DFT (r2SCAN) predicts that a Pt interstitial in ferroelectric LiNbO3 (R3c) (remark: the guest may have taken a host atom's site) has a Bader charge of the Pt atom (defect charge +6) of 1.96 e, a Bader charge of the Pt atom (defect charge +5) of 1.82 e, a Bader charge of the Pt atom (defect charge +4) of 1.62 e, a Bader charge of the Pt atom (defect charge +2) of 0.94 e and a Bader charge of the Pt atom (defect charge 0) of 0.22 e.